Crystal & Symmetry & System & Functional & Remark & Result \\
\hline
PbCaF$_{4}$ & I4$_{1}$/amd, #141 & - & MS0 & - & hole conductivity effective mass (directional harmonic mean) 2.987 m0 \\
ScNaTe$_{2}$ & P$\bar{3}$m1, #164 & - & DFT (r2SCAN) & - & conduction-band effective mass 0.79 m0 \\
Sn$_{8}$PbSi & I$\bar{4}$, #82 & - & hybrid DFT (HSE06) & - & DOS near E$_{F}$ (about ±0.2 eV) 0.013 states/eV per atom; shear modulus (VRH average) 27.96 GPa; isotropic Young's modulus in the Voigt–Reuss–Hill (VRH) scheme 69.49 GPa; single-crystal elastic constant C11 76.73 GPa; single-crystal elastic constant C12 26.43 GPa; single-crystal elastic constant C13 31.79 GPa \\
NbCrN & P4/nmm & -1% uniaxial strain along [001] & MACE-MPA-0 (machine-learned potential) & - & energy difference ΔE with respect to the unstrained lattice 0.707 meV per atom; uniaxial stress (+ tensile, − compressive) -2.015 GPa \\
ordered MgSe$_{0.5}$Te$_{0.5}$ & R3m, #160 & - & PBEsol0 & - & computed minimum vertical band gap 3.168 eV \\
CsZnSb & P6$_{3}$/mmc, #194 & - & PET-MAD-S 1.6 (machine-learned potential) & - & shear modulus (VRH average) 19.05 GPa; isotropic Young's modulus in the Voigt–Reuss–Hill (VRH) scheme 45.71 GPa; single-crystal elastic constant C11 68.82 GPa; single-crystal elastic constant C12 17.20 GPa; single-crystal elastic constant C13 7.02 GPa; single-crystal elastic constant C33 39.48 GPa \\
Cs$_{3}$La$_{2}$ScS$_{6}$ & Cm, #8 & - & DFT (r2SCAN) & - & static relative permittivity 13.7 \\
corundum-type indium(III) sulfide & - & - & DFT (r2SCAN) & - & frequency of the lowest Γ-point optical mode (negative values denote imaginary frequencies) 65.04 cm⁻¹ \\
B2 NiAl & Pm-3m & +2.25% shear strain between [001] and [110] & HSEsol & without LO-TO splitting & highest optical phonon frequency at Γ 316 cm⁻¹ \\
SnPtS2Te2 & P2/m & -3.6% uniaxial strain along [100], other dimensions held & rVV10 & doubtful: it relaxed to a cell whose proportions differ from the given one's by over 8% & frequency of the lowest Γ-point optical mode (negative values denote imaginary frequencies) 71.56 cm⁻¹ \\
NiSe$_{6}$IBr & P1, #1 & - & rVV10 & - & conduction-band effective mass 0.83 m0 \\
CsRb$_{2}$Au$_{3}$As$_{2}$ & R$\bar{3}$m, #166 & - & MS0 & doubtful & conduction-band effective mass 0.36 m0 \\
cubic antiperovskite Sr$_{3}$PbO & - & +2% biaxial strain in the (110) plane & vdW-DF2 & - & energy difference ΔE with respect to the unstrained lattice 6.220 meV per atom; mean in-plane normal stress in the tension-positive convention 1.705 GPa \\
V2MoCr & Fm-3m & +0.75% uniaxial strain along [110] & DFT (PBEsol) & - & DOS near E$_{F}$ (about ±0.2 eV) 0.802 states/eV per atom; ⟨v$_{F}$⟩ 5.323 10⁵ m/s \\
SnSi$_{4}$Ge$_{2}$C$_{3}$ & Cm, #8 & - & hybrid DFT (HSE06) & - & E$_{f}$ 0.32 eV per atom \\
In5AlN3P3 & P3m1 & +3.6% shear strain between [0001] and [1-100] & PET-OMat-S (machine-learned potential) & - & frequency of the lowest Γ-point optical mode (negative values denote imaginary frequencies) 34.18 cm⁻¹ \\